First-principles data

At the PBEsol+SOC level, a (100)-oriented B19 AuTi martensite surface (4.6 Å thick) shows a work function of 4.4 eV.
At the HSE level, HRbS (R3m, no. 160) shows a calculated widest gap near the Fermi level of 4.297 eV and a calculated gap between filled and empty levels of 4.297 eV.
At the HSE level, the (110) face of Ta2Ni5 intermetallic (Ibam, no. 72) (11.0 Å thick) shows a calculated band gap of 0.0 eV.
At the HSE level, Sc2Cu3 (I4/mmm) shows a calculated band gap of 0.0 eV.
According to GGA-PBEsol, the (110) face of calcium silver fluoride (CaAgF4) (I4_1/a, no. 88) (8.1 Å thick) has an ionization potential of 7.5 eV.
At the r²SCAN level, sulfur-site chlorine in OSU (P4/nmm, no. 129) (1/8 substitution) shows a net spin moment of the cell of 16.95 μB and a largest spin moment on one atom of 2.127 μB.
According to r²SCAN, PbSSn4Te4 (I4/mmm, no. 139) has a lattice constant a of 4.443 Å, a lattice constant c of 31.75 Å, a density of 6.489 g/cm³, a mean distance to the nearest neighbour of 3.088 Å and a mean distance from S to its 6 nearest neighbours of 3.079 Å.
According to vdW-DF2, Ti3TaC (C2/m) has a density of states within about 0.4 eV of the Fermi level of 1.024 states/eV per atom.
At the GGA-PBEsol level, a film with its surfaces parallel to the (001) planes of niobium gallium fluoride (NbGaF6) (roughly 13 angstroms thick, using the ordered phase's crystallographic axes, outermost fluorine atoms replaced by bromine) shows an ionization potential of 7.2 eV.
According to r²SCAN, silicon-site vanadium in wurtzite CSi (1/18 substitution) has a substitution energy of 2.2 eV.
According to r²SCAN, a neutral Pd-on-Mo antisite in Mg2MoPd9 (P4/mmm) (48-atom cell, from the pure elements) has a formation energy of 0.0 eV.
At the LDA level, yttrium ruthenium silver carbide (Y2RuAgC) (P4/mmm, no. 123) shows a density of states within about 0.4 eV of the Fermi level of 0.464 states/eV per atom.
According to HSE12s, In2NP (Cm, no. 8) has a calculated gap between filled and empty levels of 0.000 eV.
At the vdW-DF-cx level, aluminum-site zinc (11-fold site) in ZrPdAl5 intermetallic (P4/mmm, no. 123) (1/20 substitution) shows a density of states within about 0.4 eV of the Fermi level of 0.371 states/eV per atom.
At the r2SCAN+SOC level, the (010) face of VRh5 intermetallic (Cmmm, no. 65) (16.9 Å thick) (remark: doubtful: it includes the strain energy of another functional's geometry) shows a surface energy of 2.3 J/m2.
At the PET-OMat-S (machine-learned potential) level, Cd2SSe4TeZn4 (Cm, no. 8) shows a transverse speed of sound in a polycrystal of 2.063 km/s and an elastic Debye temperature of 231.7 K.
At the r²SCAN level, In substituting for Sn (site 1 of 3) in Sn3Ge13 (Cm) (1 in 6) shows a substitution energy of 0.3 eV.
According to LDA, a 2D slab of SeTe2 (R3m, no. 160) (1 monolayer) (remark: doubtful) has an ionization potential of 5.8 eV.
According to rVV10, PtS2Se2V (C2/m, no. 12) has a lowest optical phonon at the zone centre (negative if imaginary) of 62.27 cm⁻¹.
At the r2SCAN+D3(BJ) level, the (100) face of tantalum aluminum germanide (Ta4AlGe) (I422, no. 97) (9.4 Å thick) shows a work function of 3.7 eV.
According to r²SCAN, a neutral germanium vacancy in hafnium zirconium germanide (HfZrGe2) (R-3m, no. 166) (pure-element reservoirs, 52-atom supercell) has a formation energy of 2.6 eV.
According to r²SCAN, CuMnO2F2 (Cmmm) has a magnetic moment of 0.7 μB/atom.
At the GGA-PBEsol level, MgRhIn2 intermetallic (Cmcm, no. 63) shows a volume of 20 Å³/atom.
Experiment gives Ti3Pd5 (P4/mmm) a = 3.263, c = 11.436 Å (tetragonal tP8). According to r²SCAN, Ti3Pd5 (P4/mmm) has a lattice constant a of 3.278 Å and a lattice constant c of 11.47 Å.
According to BLYP, magnesium silicide (Mg2Si) (P4/nmm, no. 129) has a density of states within about 0.2 eV of the Fermi level of 0.272 states/eV per atom.
According to LAK, a neutral tin vacancy in GeSi6Sn (Pmm2, no. 25) (32-atom simulation cell) has a calculated gap between filled and empty levels of 0.000 eV.
According to GGA-PBEsol, the (100) face of Fe2Pt2Ni5 intermetallic (C2/m, no. 12) (12.0 Å thick) has a density of states within about 0.2 eV of the Fermi level of 1.141 states/eV per atom, a spin polarisation near the Fermi level of -68.77 % and a largest spin moment on one atom of 2.801 μB.
According to HISS, Fe4Pt4Ni intermetallic (I4/mmm, no. 139) has a magnetic moment of 1.6 μB/atom.
At the vdW-DF level, the (110) face of NbMnRuIr intermetallic (F-43m, no. 216) (8.7 Å thick) (remark: doubtful: it includes the strain energy of another functional's geometry) shows a surface energy of 2.2 J/m2.
According to r²SCAN, SrCa2NSb (P4/mmm) has a volume of 25 Å³/atom.
According to GGA-PBEsol, a film with its surfaces parallel to the (110) planes of As2Cs2In2S (roughly 12 angstroms thick, using the ordered phase's crystallographic axes, outermost cesium atoms replaced by thallium) has an electron affinity of 3.5 eV.
According to PET-OMAD-S (machine-learned potential), the (100) face of Sr2Ag intermetallic (Pnma, no. 62) (8.8 Å thick) has a surface energy of 0.4 J/m2.